{"compound": "bare Ta(110) surface", "system": "ordered monolayer of the carboxylic acid C7H5F9O2 (R-COOH → RCOO* + ½ H2, R = 1H,1H,2H,2H-perfluorohexyl), Γ = 2.61 molecules nm⁻², 1/cell", "method": "BEEF-vdW on rev-vdW-DF2 geometries", "remark": "not checked against measurements; a carboxylate has bent over, and binds through its carbon too", "per-molecule reaction energy ΔE_r (from the uncoated surface and gaseous reactant, ΔE_r < 0 favorable) [eV]": -3.33}
{"compound": "bare Ir(111) surface", "system": "ordered monolayer of the alcohol C8H18O (R-OH → RO* + ½ H2, R = octyl), Γ = 3.93 molecules nm⁻², 1/cell", "method": "r²SCAN+rVV10 on rev-vdW-DF2 geometries", "remark": "not checked against measurements; a thicker slab probably binds a little more strongly", "per-molecule reaction energy ΔE_r (from the uncoated surface and gaseous reactant, ΔE_r < 0 favorable) [eV]": -0.71}
{"compound": "bare Rh(111)", "system": "ordered monolayer of the carboxylic acid C13H23F3O2 (R-COOH → RCOO* + ½ H2, R = 12,12,12-trifluorododecyl), 4.02 molecules per nm², 1 per cell", "method": "BEEF-vdW on rev-vdW-DF2 geometries", "remark": "not checked against measurements", "per-molecule reaction energy ΔE_r (from the uncoated surface and gaseous reactant, ΔE_r < 0 favorable) [eV]": -1.48, "Φ_bare [eV]": 5.36}